r2SCAN+rVV10 predicts that a single Ag adatom at a close-packed step of V(110) (remark: this method missed its lab check on barriers) has an activation energy for adatom hopping along the foot of the step of 0.128 eV and an Ehrlich–Schwoebel barrier for hopping (step-descent saddle energy minus terrace saddle energy) of 0.834 eV.
r2SCAN+rVV10 gives a single Hf adatom at a type-A step edge (square microfacet) of Ti(0001) (remark: this method missed its lab check on barriers) an activation energy for adatom hopping along the foot of the step of 0.648 eV, a step-down diffusion barrier via the hopping mechanism, relative to the upper-edge site of 1.446 eV and an interlayer diffusion barrier by the exchange (push-out) mechanism, from the upper step edge of 0.475 eV.
RPBE gives a single Ir adatom at a type-A step edge (square microfacet) of Hf(0001) (remark: the same calculation in r2SCAN+rVV10 missed its lab check on barriers; the program warned about an electronic state; the slab's magnetism may be an artefact) an activation energy for adatom hopping along the foot of the step of 0.832 eV.
RPBE gives a single Pt adatom at an A step (with a square microfacet) of Zn(0001) (remark: the same calculation in r2SCAN+rVV10 missed its lab check on barriers; the adatom is metastable, as it's lower once it enters or rearranges the surface; probably depends on the cell's size) an activation energy for adatom hopping along the foot of the step of 0.107 eV.